formula	space group	case	method	WF [eV]
NdPa2O6(01-11) surface	P-3m1, no. 164	-	r2SCAN+rVV10	2.7
Y6C2N(20-1) surface	C2/m, no. 12	-	r²SCAN	3.8
Li4Pt3Zn2(110) surface	Cccm, no. 66	-	r2SCAN+rVV10	3.6
BaFe2Al9(20-21) surface	P6/mmm, no. 191	-	r²SCAN	4.0
PrAlSi(110) surface	I41md, no. 109	-	r2SCAN+rVV10	3.9
YNi3Si2(21-31) surface	P6/mmm, no. 191	-	r²SCAN	4.1
Cu2ScSe3(10-1) surface	C2/m, no. 12	-	r²SCAN	5.3
Sr2PdGa3(20-21) surface	P6/mmm, no. 191	-	r²SCAN	3.5
TiS	P63/mmc	(21-30) surface	GGA-PBEsol	3.9
Sc2ZnSi2(20-1) surface	C2/m, no. 12	-	r²SCAN	3.3
CaCu4P2(10-17) surface	R-3m, no. 166	-	r²SCAN	4.2
Ca7Ge3N2(100) surface	Cmmm, no. 65	-	r²SCAN	2.5